DFT results

La5CuBi3 in P6_3/mcm, (10-12) facet
functional: PBEsol
γ_surf: 0.87 J/m2

Sr8Nb8O24N in Pmmm, no spin
functional: r2SCAN
volume per atom: 12.8 Å³/atom

RhSbTe in P213
functional: a fit to the RPA's screening (on r²SCAN's bands)
inverse range of the dielectric screening: 1.34 Å⁻¹

trirutile Ta2VO6
functional: PBEsol
ρ_calc: 8.32 g/cc
formation energy ΔEcp relative to the most competing phases: 21 meV/atom

LaTh4N5 in I4/m
functional: r²SCAN+rVV10
volume per atom: 17.3 Å³/atom

MgCdSeS in Pca2_1
functional: HSE06
net magnetic moment μ: 0.00 μ_B/atom

La3YO6 in R-3, C_i
functional: r²SCAN, against HSE06's band edges
donor ionization energy: 2.26 eV
acceptor ionization energy: 3.87 eV
distance of the deepest charge transition level from the closer band edge: 2.51 eV

MgTi4Co5 in P4/mmm
functional: r2SCAN
ρ_calc: 6.31 g/cc
formation energy ΔEcp relative to the most competing phases: 11 meV/atom
cohesive energy Ec: 4.71 eV per atom
total DOS at the Fermi energy: 0.45 per eV per atom

Bi2Ge3O9 in P6_3/m, Pb_Bi
functional: r²SCAN, against HSE06's band edges
acceptor ionization energy: 1.19 eV
distance of the deepest charge transition level from the closer band edge: 1.19 eV
photon energy ħω_max at the maximum of the defect emission band: 2.58 eV
classical capture barrier height in the configuration coordinate diagram: 2.19 eV

Ti3MnCo4 in R-3m, (11-20) surface
functional: r2SCAN
O adsorption energy (r2SCAN): -2.60 eV

GdHfRh2 in Fm-3m
functional: r2SCAN
remark: the magnetic order is undecided
net magnetic moment μ: 1.77 μ_B/atom

Sc6CN2 in C2/m, (100) facet
functional: r2SCAN
γ_surf: 1.28 J/m2

CrFe4 in Fmmm, (101) facet
functional: r2SCAN
γ_surf: 2.38 J/m2

TiP2S6 in Fdd2
functional: HSE06
theoretical minimum direct band gap: 2.36 eV

schafarzikite-type MnSb2O4
functional: r2SCAN
net magnetic moment μ: 0.00 μ_B/atom

MoRh2 in Pnma, (100) facet
functional: r2SCAN
γ_surf: 2.78 J/m2